La2Ni3CuSb4 [P-4m2]
functional: r²SCAN
reflectivity (450 nm): 46 %
reflectivity (550 nm): 49 %
reflectivity (633 nm): 51 %
reflectivity (650 nm): 51 %